PF₃ (#186) by rev-vdW-DF2 => calculated electronic band gap 5.74 eV
Ga2Se5 (P21212) by hybrid DFT (HSE06) => calculated electronic band gap 1.90 eV
GaSi₂ (#166) by DFT (r2SCAN) => calculated electronic band gap 0.00 eV
Be₂Al₃BS₈ (#1) by hybrid DFT (HSE06) => calculated electronic band gap 3.92 eV
Ti₂V₄O₉ (#165) by r2SCAN+U => calculated electronic band gap 0.99 eV
HfIrSn (#189) by DFT (r2SCAN) => calculated electronic band gap 0.00 eV
ZrSnO₄ (#166) by hybrid DFT (HSE06) => calculated electronic band gap 3.65 eV
HfSnO₄ (#18) by an optimally tuned hybrid with spin-orbit coupling => calculated electronic band gap 5.55 eV
Cs8TlPb6BiO12 (P1) by hybrid DFT (HSE06) => calculated electronic band gap 2.21 eV
ordered WSe₀.₅S₁.₅ (#187) by hybrid DFT (HSE06) => calculated electronic band gap 1.39 eV
RbHfNOF6 (P3m1) by hybrid DFT (HSE06) => calculated electronic band gap 5.21 eV
CsAu₃S₂ (#164) by DFT (r2SCAN) => calculated electronic band gap 2.37 eV
CrMoSiO₆ (#102) by r2SCAN+U => calculated electronic band gap 1.41 eV
BeB2O4 (Cc) by DFT (r2SCAN) => calculated electronic band gap 8.57 eV
ErScZr₂Ru₄ (#123) by DFT (r2SCAN) (remark: 4f levels left out) => calculated electronic band gap 0.00 eV
TaPtAl (#216) by hybrid DFT (HSE06) => calculated electronic band gap 1.20 eV
SrAgAs (#194) by DD-RSH-CAM with spin-orbit coupling => calculated electronic band gap 0.34 eV
ordered In₂Ga₂Ge₀.₅Si₀.₅Te₄ (#81) by hybrid DFT (HSE06) => calculated electronic band gap 1.63 eV
Na4GaVO4 (R-3m) by r2SCAN+U => calculated electronic band gap 0.00 eV
PbSn₂Po₂Te (#139) by hybrid DFT (HSE06) (remark: without spin-orbit coupling) => calculated electronic band gap 0.08 eV
SeO₂ (#40) by r2SCAN+rVV10 => calculated electronic band gap 3.86 eV
MgIn₃SnP₅ (#1) by DD-r2SCANH with spin-orbit coupling => calculated electronic band gap 1.85 eV
ZrTcGe (#129) by DFT (r2SCAN) => calculated electronic band gap 0.00 eV
CaTa₂O₆ (#60) by DFT (r2SCAN) => calculated electronic band gap 4.89 eV; vs expt.: CaTa2O6 (phase not stated): band gap 4.0 eV
Au₂Cr₃Hf₄Si₃O₂₄ (#1) by hybrid DFT (HSE06) => calculated electronic band gap 1.52 eV
π-LuBO₃ by hybrid DFT (HSE06) => calculated electronic band gap 7.42 eV
BaLaScZrO₆ (#12) by hybrid DFT (HSE06) => calculated electronic band gap 5.17 eV
MgGe₄S₂ (#166) by HSE06+D3 => calculated electronic band gap 1.21 eV
HgAl2GeAs4 (I-42m) by hybrid DFT (HSE06) => calculated electronic band gap 1.25 eV
NbAl₅ (#182) by DFT (r2SCAN) => calculated electronic band gap 0.00 eV
Cs₂TeSeS (#9) by DD-RSH-CAM with spin-orbit coupling => calculated electronic band gap 2.37 eV
(BF3)(SOF2)(CF4)2 (P1) by hybrid DFT (HSE06) => calculated electronic band gap 7.59 eV